Computed values

Cd2Hg2SeS3 (space group C2); DFT (r2SCAN); V/N 26.5 Å^3/atom